Simulation summary

| formula | space group | system | method | remark | result | experiment |
|---|---|---|---|---|---|---|
| orthorhombic copper iron tin sulfide (Cu2FeSnS4) | Fmm2 | +4.5% isotropic strain within the (100) plane | LDA | - | cell length a 7.171 Å; unit-cell parameter b 7.877 Å; cell length c 10.86 Å; D_calc 4.653 g/cm^3; mean nearest-neighbor separation 2.270 Å; min. Cu–1NN distance 2.275 Å | unstrained Cu2FeSnS4 (stannite, I-42m): density = 4.437 g/cm³ (calculated from X-ray cell) |
| trigonal Hg6SeS2Te3 | P31m | - | Stillinger-Weber (force field) | without LO-TO splitting | top zone-centre optical mode 325 cm⁻¹ | - |